Simulation summary

We ran r²SCAN+rVV10 on C2H4ClF6OSb (P21/c) and found that its per-atom electron population of the occupied Sb(5s) states is 0.6, its occupied Sb 5s band center relative to the valence band maximum is -7.14 eV, its per-atom electron population of the occupied Sb(5p) states is 0.8, its occupied Sb 5p band center relative to the valence band maximum is -4.01 eV, its per-atom electron population of the occupied H(1s) states is 0.7 and its occupied H 1s band center relative to the valence band maximum is -4.48 eV.

We ran r²SCAN+rVV10 on BaAu2SiTe4 (I222) and found that its per-atom electron population of the occupied Ba(5p) states is 6.0, its occupied Ba 5p band center relative to the valence band maximum is -14.11 eV, its per-atom electron population of the occupied Au(5d) states is 9.8, its occupied Au 5d band center relative to the valence band maximum is -3.86 eV, its per-atom electron population of the occupied Si(3p) states is 2.5 and its per-atom electron population of the occupied Te(5s) states is 1.8.